{"formula": "Sr2NpTe4", "sg": "Pbam", "xc": "r2SCAN+rVV10", "occupied Te 5p band center relative to the valence band maximum [eV]": -1.40}
{"formula": "TlCe₂S₆", "sg": "Immm, #71", "xc": "HSE", "computed band gap [eV]": 0.94}
{"formula": "Sc₁₁Ir₄Sn₉", "sg": "Cmmm, #65", "case": "193Ir Mössbauer parameters", "xc": "r²SCAN", "quadrupole splitting ΔEQ of Ir [mm/s]": 3.96, "zz component of the Ir electric-field-gradient tensor in its principal axis system [×10²¹ V/m²]": 24.7, "iridium electric field gradient (EFG) asymmetry parameter": 0.50}
{"formula": "Cs2RhVS4", "sg": "Fddd", "xc": "r2SCAN+rVV10 shifted to the HSE06 gap", "lowest photon energy with direct absorption coefficient α_dir ≥ 10 μm⁻¹ [eV]": 2.81, "α at 589 nm (direct transitions only) [per μm]": 1.9}
{"formula": "SrIr₄In₂Ge₄", "sg": "I-42m, #121", "case": "193Ir Mössbauer parameters", "xc": "r²SCAN", "quadrupole splitting ΔEQ of Ir [mm/s]": -2.48, "zz component of the Ir electric-field-gradient tensor in its principal axis system [×10²¹ V/m²]": -16.0, "iridium electric field gradient (EFG) asymmetry parameter": 0.11}
{"formula": "HfSiO₄ glass", "case": "Ni(Hf) center", "xc": "HSE", "remark": "this method missed its lab check; a learned potential made the glass", "σ[ε_vert(-1→-2) − E_VBM] over sites [eV]": 0.50, "σ[ε_vert(-2→-1) − E_VBM] over sites [eV]": 0.29, "σ[ε_vert(-3→-2) − E_VBM] over sites [eV]": 0.29}
{"formula": "Ni₆RhIr", "sg": "P-6m2, #187", "xc": "r2SCAN + spin-orbit coupling", "Rh orbital magnetic moment (spin quantization axis along c) [μB]": 0.074, "Ir orbital magnetic moment (spin quantization axis along c) [μB]": 0.174, "μ_orb of Rh (spins ∥ a) [μB]": 0.074, "μ_orb of Ir (spins ∥ a) [μB]": 0.173}
{"formula": "As₈Te₉", "sg": "R-3m, #166", "xc": "r2SCAN + spin-orbit coupling", "remark": "The undoped crystal's own electrons and holes change the coefficient by 10 μV/K or more up to 10¹⁹ per cm³ at 300 K, up to 10²⁰ at 600 K and up to 10²⁰ at 900 K, and the second set's often at heavier doping and lower temperature too. Those values, of which some even have their sign reversed, hang on the overlap, and on giving electrons and holes the same relaxation time. r2SCAN can close a real gap. HSE06 gives these bands no gap", "undoped Seebeck coefficient at room temperature in the density-of-states scattering model [μV K⁻¹]": 0, "undoped Seebeck coefficient at 600 K in the density-of-states scattering model [μV K⁻¹]": -9, "undoped Seebeck coefficient at 900 K in the density-of-states scattering model [μV K⁻¹]": -12}
{"formula": "CaRhIrAl₂", "sg": "P4/nmm, #129", "xc": "r²SCAN", "zz component of the Ir electric-field-gradient tensor in its principal axis system [×10²¹ V/m²]": -3.87, "iridium electric field gradient (EFG) asymmetry parameter": 0.00, "Ir quadrupolar coupling magnitude [MHz]": 76.3, "maximum iridium nuclear quadrupole resonance (NQR) frequency [MHz]": 38.2}
{"formula": "GaAl₂Sb₃", "sg": "Cc, #9", "xc": "r2SCAN+rVV10", "rms vibrational amplitude of Sb in the a direction at 298 K [angstrom]": 0.097, "√⟨u_b²⟩ of Sb at 298 K [angstrom]": 0.097, "root-mean-square displacement of antimony along the c axis at 298 K [angstrom]": 0.097}
{"formula": "K₃Mn₂GeCl₉", "sg": "P-3m1, #164", "xc": "r2SCAN + spin-orbit coupling", "Mn orbital magnetic moment (spin quantization axis along c) [μB]": 0.005, "μ_orb of Mn (spins ∥ a) [μB]": 0.005}
{"formula": "BaTiO3", "sg": "Amm2", "case": "Mn on Ti's site", "xc": "r2SCAN with HSE06 band edges", "remark": "By its imaginary polar vibration the perfect crystal would distort at 0 K, and these numbers are for the undistorted form", "(+/0) charge transition level above the VBM [eV]": 0.82, "(+/0) charge transition level below the CBM [eV]": 2.92, "(0/-) charge transition level above the VBM [eV]": 2.37, "(0/-) charge transition level below the CBM [eV]": 1.38, "(-/2-) charge transition level above the VBM [eV]": 2.60, "(-/2-) charge transition level below the CBM [eV]": 1.14}